* ScAgPtO4 [Imma], neutral O vacancy (next to 1 Ag, 2 Pt and 1 Sc), 28-atom cell, from the pure elements: r2SCAN+D3(BJ) formation energy 2.5 eV
* Pd₂In(110) slab [C2/m], 7.4 Å thick: DFT-PBEsol density of states within about 0.2 eV of the Fermi level 0.504 states/eV per atom
* Hf₂Zr₆CN₇ [P1̄]: DFT-r2SCAN lattice constant a 3.240 Å, lattice constant b 7.251 Å, lattice constant c 8.591 Å
* Nb3Rh7 [P-1], neutral N interstitial, 30-atom cell: r2SCAN+D3(BJ)-ATM density of states within about 0.4 eV of the Fermi level 0.629 states/eV per atom
* indium monoarsenide [P4₂/mnm], point defect Va_In⁰, 32 atoms/cell: DFT-PBEsol calculated gap between filled and empty levels 0.000 eV
* In₂AlN₃ [I4̄m2]: DFT-HSE06 volume 14 Å³ per atom
* tungsten mononitride(110) slab [Pm3̄m], 9.6 Å thick: DFT-PBEsol work function 3.7 eV [measured: WN (phase not stated): work function 5 eV]
* CoPtCuAl5 [P4mm]: DFT-HSE06 density of states within about 0.2 eV of the Fermi level 0.284 states/eV per atom, spin polarisation near the Fermi level 7.36 %, largest spin moment on one atom 1.246 μB